First-principles data

amorphous indium gallium zinc oxide with an atomic ratio of In:Ga:Zn = 1:2:1, In atom (bonded to 5 O at 2.09 to 2.19 Å), defect-free, quenched sample 8 by HSE06 on r2SCAN geometries (remark: such values missed their lab check, which had only other elements; a learned potential made the glass) → ¹¹⁵In C_Q 261 MHz
amorphous indium gallium zinc oxide with an atomic ratio of In:Ga:Zn = 4:1:1, In atom (bonded to 5 O; 2.61 Å from the defect) at interstitial H (charge +1; as a hydroxyl; nearest metals Zn at 2.3 Å, Ga at 2.5 Å, In at 2.6 Å, In at 3.4 Å and In at 3.4 Å) by HSE06 on r2SCAN geometries (remark: such values missed their lab check, which had only other elements; a learned potential made the glass; includes a lasting rearrangement of the glass; the sign means little, as η is near 1) → ¹¹⁵In C_Q -335 MHz
amorphous In-Ga oxide (In:Ga = 2:1), In atom (bonded to 6 O; to 5 O without the defect; 3.66 Å from the defect) at an O vacancy (charge +2; the missing O was bonded to 3 In and 1 Ga; nearest metals In at 2.3 Å, Ga at 2.4 Å, In at 2.5 Å, In at 3.2 Å and Ga at 3.5 Å) by HSE06 on r2SCAN geometries (remark: such values missed their lab check, which had only other elements; a learned potential made the glass) → ¹¹⁵In C_Q 180 MHz
amorphous InZnO_x (In/Zn = 5/1), In atom (bonded to 5 O at 2.10 to 2.14 Å), defect-free, quenched sample 7 by DFT-r2SCAN (remark: such values missed their lab check, which had only other elements; a learned potential made the glass) → ¹¹⁵In C_Q 280 MHz, quadrupolar asymmetry 0.16
amorphous indium gallium zinc oxide with an atomic ratio of In:Ga:Zn = 3:1:1, In atom (with a share of the trapped electrons; neighbours O at 2.11, 2.27 and 2.28 Å; nearest metal In at 2.94 Å; 2.64 Å from the defect) at an O vacancy holding one H (charge -1; as H on metal; the missing O was bonded to 2 In and 2 Zn; nearest metals Zn at 1.7 Å, In at 2.2 Å, Zn at 2.3 Å, In at 2.6 Å and Zn at 3.7 Å) by LAK on r2SCAN geometries (remark: such values missed their lab check, which had only other elements; a learned potential made the glass; it may ionize in a larger cell; metals trap two of the electrons, and in HSE06 such forms are almost never as stable as charge +1; the sign means little, as η is near 1) → ¹¹⁵In C_Q 246 MHz, quadrupolar asymmetry 0.96
amorphous indium gallium zinc oxide with an atomic ratio of In:Ga:Zn = 1:4:1, In atom (bonded to 5 O; to 6 O without the defect; 3.43 Å from the defect) at interstitial H (charge -1; as H on metal; nearest metals Zn at 1.7 Å, In at 1.8 Å, Ga at 2.8 Å, Ga at 2.9 Å and Ga at 3.4 Å) by DFT-r2SCAN (remark: such values missed their lab check, which had only other elements; a learned potential made the glass; usually not the lowest form at this charge) → ¹¹⁵In C_Q -346 MHz, quadrupolar asymmetry 0.71
amorphous InZnO_x (In/Zn = 2/1), In atom (bonded to 4 O; 3.82 Å from the defect) at an O vacancy with one H 2.7 Å away (charge -1; as H on metal; the missing O was bonded to 3 In and 1 Zn; the metals nearest to the vacant site are In at 1.5 Å, In at 2.1 Å, Zn at 2.2 Å, In at 2.4 Å and In at 3.7 Å) by LAK on r2SCAN geometries (remark: such values missed their lab check, which had only other elements; a learned potential made the glass; it may ionize in a larger cell; metals trap two of the electrons, and in HSE06 such forms are almost never as stable as charge +1; the sign means little, as η is near 1) → ¹¹⁵In C_Q -245 MHz
amorphous In-Ga oxide (In:Ga = 3:1), In atom (bonded to 6 O; 3.58 Å from the defect) at an O vacancy holding one H (charge -1; as H on metal; the missing O was bonded to 3 In and 1 Ga; nearest metals Ga at 1.7 Å, In at 1.9 Å, In at 2.4 Å, In at 2.5 Å and In at 3.6 Å) by DFT-r2SCAN (remark: such values missed their lab check, which had only other elements; a learned potential made the glass; it may ionize in a larger cell; metals trap two of the electrons, and in HSE06 such forms are almost never as stable as charge +1) → ¹¹⁵In C_Q -146 MHz, quadrupolar asymmetry 0.72
amorphous In-Ga-Zn oxide (In:Ga:Zn = 2:1:1), In atom (bonded to 7 O; 3.67 Å from the defect) at interstitial H (charge -1; as H on metal; nearest metals In at 1.8 Å, In at 1.9 Å, Zn at 2.7 Å, Zn at 3.0 Å and In at 3.2 Å) by HSE06 on r2SCAN geometries (remark: such values missed their lab check, which had only other elements; a learned potential made the glass; usually not the lowest form at this charge) → ¹¹⁵In C_Q 251 MHz
amorphous In2O3, In atom (bonded to 4 O; to 5 O without the defect; 2.73 Å from the defect) at interstitial H (charge -1; as a hydroxyl; nearest metals In at 2.6 Å, In at 2.7 Å, In at 2.7 Å, In at 2.8 Å and In at 2.9 Å) by LAK on r2SCAN geometries (remark: such values missed their lab check, which had only other elements; a learned potential made the glass; it may ionize in a larger cell; metals trap two of the electrons, and in HSE06 such forms are almost never as stable as charge +1; includes a lasting rearrangement of the glass) → ¹¹⁵In C_Q -213 MHz
amorphous InZnO_x (In/Zn = 1/3), In atom (bonded to 5 O; 3.91 Å from the defect) at an O vacancy holding one H (charge +1; as H on metal; the missing O was bonded to 1 In and 3 Zn; nearest metals Zn at 1.8 Å, Zn at 2.0 Å, In at 2.4 Å, Zn at 2.5 Å and Zn at 3.0 Å) by DFT-r2SCAN (remark: such values missed their lab check, which had only other elements; a learned potential made the glass) → ¹¹⁵In C_Q 287 MHz, quadrupolar asymmetry 0.83
amorphous InZnO_x (In/Zn = 1/1), In atom (bonded to 6 O; 3.43 Å from the defect) at interstitial H (charge +1; as a hydroxyl; nearest metals Zn at 2.5 Å, In at 2.6 Å, In at 2.6 Å, In at 2.7 Å and In at 3.1 Å) by LAK on r2SCAN geometries (remark: such values missed their lab check, which had only other elements; a learned potential made the glass; includes a lasting rearrangement of the glass) → ¹¹⁵In C_Q 173 MHz
amorphous indium gallium zinc oxide with an atomic ratio of In:Ga:Zn = 2:3:1, In atom (bonded to 5 O; 2.76 Å from the defect) at an O vacancy with one H 2.5 Å away (charge -1; as H on metal; the missing O was bonded to 2 In, 1 Ga and 1 Zn; the metals nearest to the vacant site are In at 1.6 Å, Ga at 1.7 Å, Zn at 2.3 Å, In at 2.6 Å and In at 3.5 Å) by DFT-r2SCAN (remark: such values missed their lab check, which had only other elements; a learned potential made the glass; metals trap two of the electrons, and in HSE06 such forms are almost never as stable as charge +1) → ¹¹⁵In C_Q 270 MHz, quadrupolar asymmetry 0.80
amorphous In-Zn oxide (In:Zn = 1:5), In atom (bonded to 4 O; to 5 O without the defect; 2.57 Å from the defect) at an O vacancy (charge 0; the missing O was bonded to 1 In and 3 Zn; nearest metals Zn at 1.7 Å, Zn at 1.9 Å, Zn at 2.0 Å, In at 2.6 Å and Zn at 3.1 Å) by LAK on r2SCAN geometries (remark: such values missed their lab check, which had only other elements; a learned potential made the glass; it may ionize in a larger cell) → ¹¹⁵In C_Q 316 MHz
amorphous indium gallium zinc oxide with an atomic ratio of In:Ga:Zn = 1:1:2, In atom (bonded to 6 O; 2.82 Å from the defect) at interstitial H (charge -1; as a hydroxyl; nearest metals Ga at 2.3 Å, Ga at 2.4 Å, In at 2.8 Å, In at 2.8 Å and Zn at 2.9 Å) by DFT-r2SCAN (remark: such values missed their lab check, which had only other elements; a learned potential made the glass; it may ionize in a larger cell; metals trap two of the electrons, and in HSE06 such forms are almost never as stable as charge +1; includes a lasting rearrangement of the glass) → ¹¹⁵In C_Q -84 MHz, quadrupolar asymmetry 0.51
amorphous In-Ga-Zn oxide (In:Ga:Zn = 5:1:6), In atom (bonded to 5 O; 3.07 Å from the defect) at interstitial H (charge +1; as a hydroxyl; nearest metals In at 2.6 Å, In at 2.6 Å, Zn at 2.7 Å, Zn at 2.7 Å and In at 3.0 Å) by HSE06 on r2SCAN geometries (remark: such values missed their lab check, which had only other elements; a learned potential made the glass) → ¹¹⁵In C_Q 277 MHz
amorphous InGaO_x (In/Ga = 1/1), In atom (bonded to 5 O at 2.05 to 2.16 Å), defect-free, quenched sample 8 by DFT-r2SCAN (remark: such values missed their lab check, which had only other elements; a learned potential made the glass) → ¹¹⁵In C_Q 267 MHz, quadrupolar asymmetry 0.23
amorphous indium gallium zinc oxide with an atomic ratio of In:Ga:Zn = 3:2:1, In atom (with a share of the trapped electrons; neighbours O at 2.16, 2.20, 2.24, 2.32 and 2.55 Å; nearest metal In at 2.94 Å; 1.67 Å from the defect) at an O vacancy with one H 2.4 Å away (charge -1; as H on metal; the missing O was bonded to 1 In, 1 Ga and 2 Zn; the metals nearest to the vacant site are In at 1.7 Å, In at 1.9 Å, Ga at 2.5 Å, In at 2.5 Å and In at 3.4 Å) by HSE06 on r2SCAN geometries (remark: such values missed their lab check, which had only other elements; a learned potential made the glass; it may ionize in a larger cell; metals trap two of the electrons, and in HSE06 such forms are almost never as stable as charge +1) → ¹¹⁵In C_Q 158 MHz, quadrupolar asymmetry 0.76
amorphous In-Zn oxide (In:Zn = 1:2), In atom (bonded to 5 O; to 6 O without the defect; 2.37 Å from the defect) at an O vacancy holding one H (charge +1; as H on metal; the missing O was bonded to 1 In and 3 Zn; nearest metals Zn at 1.9 Å, Zn at 1.9 Å, In at 2.4 Å, Zn at 2.8 Å and In at 3.0 Å) by HSE06 on r2SCAN geometries (remark: such values missed their lab check, which had only other elements; a learned potential made the glass; includes a lasting rearrangement of the glass) → ¹¹⁵In C_Q 147 MHz
amorphous indium gallium zinc oxide with an atomic ratio of In:Ga:Zn = 2:1:3, In atom (with a share of the trapped electrons; neighbours O at 2.08, 2.30, 2.30, 2.37 and 2.51 Å; nearest metal In at 2.72 Å; 4.16 Å from the defect) at interstitial H (charge -1; as a hydroxyl; nearest metals Ga at 2.3 Å, Zn at 2.6 Å, Ga at 2.6 Å, In at 2.8 Å and In at 2.8 Å) by LAK on r2SCAN geometries (remark: such values missed their lab check, which had only other elements; a learned potential made the glass; metals trap two of the electrons, and in HSE06 such forms are almost never as stable as charge +1; includes a lasting rearrangement of the glass) → ¹¹⁵In C_Q -456 MHz, quadrupolar asymmetry 0.32